tetragonal (P4mm) PbZr0.5Ti0.5O3(001) sandwiched between short-circuited Pd(001) electrodes, 16 cation planes thick, ending in (Zr,Ti)O2 below and PbO above, ordered alloy, fcc Pd strained to fit the film, single domain, polarized away from the top interface, planes counted from the interface that the polarization points away from by r2SCAN+rVV10 (remark: not checked against measurements; an interface reacted) → out-of-plane polar offset Δz(cation–anion) at cation plane 13 0.42 angstrom, out-of-plane polar offset Δz(cation–anion) at cation plane 14 0.32 angstrom, out-of-plane polar offset Δz(cation–anion) at cation plane 15 0.37 angstrom, out-of-plane polar offset Δz(cation–anion) at cation plane 16 0.36 angstrom